First-principles data

crystal; symmetry; functional; formation energy per atom [eV atom⁻¹]
PuBaCl6; #148; r2SCAN+U; -2.34